[rev-vdW-DF2] isolated chlorine adatom on an unsupported 2H-WSe2 monolayer (remark: its spin or shape changed in this method; such values missed their lab check): charge-state transition level (0/+) referenced to the VBM = -0.35 eV, charge-state transition level (0/+) under the CBM = 1.95 eV, Fermi-level position of the +1/0 charge-state transition, with the vacuum level as zero = -5.66 eV, charge-state transition level (-/0) referenced to the VBM = 0.51 eV, charge-state transition level (-/0) under the CBM = 1.09 eV, Fermi-level position of the 0/-1 charge-state transition, with the vacuum level as zero = -4.80 eV
[r2SCAN meta-GGA] beta-Si3N4, Tc_{Si} defect, ground-state configuration in each charge state (remark: not checked against measurements): charge-state transition level (-/0) referenced to the VBM = 2.62 eV, pressure coefficient of ε(0/-1) − E_V = 5 meV/GPa, linear pressure coefficient of E_CBM − ε(0/-1) = 9 meV/GPa
[HISS] ordered Hf0.5Zr0.5O2 (space group Pc), Pt_{Hf} defect, total magnetization (μB): 1 for q = -1, 0 for q = -2, metastable minimum for q = -2 (remark: this method missed its lab check): charge-state transition level (2-/-) referenced to the VBM = 3.74 eV, charge-state transition level (2-/-) under the CBM = 2.75 eV
[r2SCAN meta-GGA] Ge, Ag_{Ge} defect, net spin moment: 0 μB for charge +1, 1 μB for charge 0 (remark: the spin is unsure; depends on the cell's size; this method missed its lab check): charge-state transition level (0/+) referenced to the VBM = 0.04 eV, charge-state transition level (0/+) under the CBM = 0.40 eV; vs experiment: Ge (Fd-3m): defect level above the valence band 0.035 eV (for Ag, donor, +/0, DLTS), defect level above the valence band 0.035 eV (for Ag, donor, +/0, substitutional, DLTS)
[HSE06 + a hydrogenic model with r²SCAN's band mass] As1 In1, Hf_{In} defect (remark: spin-orbit coupling matters here, and is left out; less sure for a partly filled d or f shell; this method missed its lab check): charge-state transition level (0/+) referenced to the VBM = 0.43 eV, charge-state transition level (0/+) under the CBM = 0.00 eV
[DD-RSH-CAM] α-Al2O3 (space group R-3c), Sb_{Al} defect (remark: the host's gap may be too wide): charge-state transition level (0/2+) referenced to the VBM = 5.65 eV, charge-state transition level (0/2+) under the CBM = 4.33 eV, charge-state transition level (4-/2-) referenced to the VBM = 9.06 eV, charge-state transition level (4-/2-) under the CBM = 0.92 eV
[r2SCAN meta-GGA] monoclinic HfO2 (space group P21/c), vanadium (V, which isn't a vacancy) on Hf's site, in its lowest form at each charge (remark: not checked against measurements): charge-state transition level (-/0) referenced to the VBM = 2.07 eV, pressure coefficient of ε(0/-1) − E_V = 21 meV/GPa, linear pressure coefficient of E_CBM − ε(0/-1) = -16 meV/GPa
[rev-vdW-DF2] V_Zr defect in a suspended 1T-ZrSe2 monolayer (remark: a carrier spreads over the cell; one charge is never the lowest in HSE06 (negative U); such values missed their lab check): charge-state transition level (-/0) referenced to the VBM = 0.55 eV, charge-state transition level (-/0) under the CBM = -0.09 eV, Fermi-level position of the 0/-1 charge-state transition, with the vacuum level as zero = -5.21 eV, charge-state transition level (2-/-) referenced to the VBM = 0.39 eV, charge-state transition level (2-/-) under the CBM = 0.06 eV, Fermi-level position of the -1/-2 charge-state transition, with the vacuum level as zero = -5.37 eV